Computed values

G0W0@r2SCAN gives ordered Sc$_{0.25}$Al$_{0.75}$N (space group Cm) a calculated E$_{g}$ (G0W0) of 5.45 eV.

G0W0@r2SCAN predicts that Ge3As2Te6 (space group R-3m) has a calculated E$_{g}$ (G0W0) of 0.28 eV.

G0W0@r2SCAN gives In1 O6 Sb3 (space group R$\bar{3}$) a calculated E$_{g}$ (G0W0) of 3.89 eV.

G0W0@r2SCAN gives LaY3O6 (space group Ia-3) a calculated E$_{g}$ (G0W0) of 5.95 eV.

G0W0@r2SCAN predicts that Mg2CdS3 (space group Cmc21) has a calculated E$_{g}$ (G0W0) of 4.46 eV.

G0W0@r2SCAN gives Ca3 Mg4 O24 Si8 Sr1 (space group P2) a calculated E$_{g}$ (G0W0) of 8.47 eV.

G0W0@r2SCAN gives Al1 Ca2 Nb1 O6 (space group Fm$\bar{3}$m) a calculated E$_{g}$ (G0W0) of 5.19 eV.

G0W0@r2SCAN gives O3 Sn2 Sr1 (space group Pcca) a calculated E$_{g}$ (G0W0) of 3.74 eV.